Calculated properties

[PBEsol+D3(BJ)] cadmium zinc telluride CdZn5Te6 (Amm2, #38) (remark: doubtful: it includes the strain energy of another functional's geometry): formation energy from the elements = 0.0 eV/atom
[DFT-PBEsol] Au4PbSiP2As2 (Amm2, #38): formation energy from the elements = 0.1 eV/atom
[DFT-PBEsol] FeZn13 (C2/m), +4.5% shear strain between [100] and [010]: mean density of states in a window of roughly ±0.4 eV centred on E_F = 0.299 states/eV per atom, total energy per atom referenced to zero strain = 5.791 meV atom⁻¹, σ_shear = 2.958 GPa
[r2SCAN+rVV10] ScIn3O6 (R3), on the lattice of In3GaO6: CBM effective mass = 0.30 m0